{"compound": "Hg2PoS", "space_group": "R3m", "method": "r2SCAN+rVV10", "net magnetic moment μ [Bohr magnetons per atom]": 0.00}
{"compound": "Mo₃B₂C", "space_group": "Cmmm", "method": "DFT-r2SCAN", "net magnetic moment μ [Bohr magnetons per atom]": 0.00}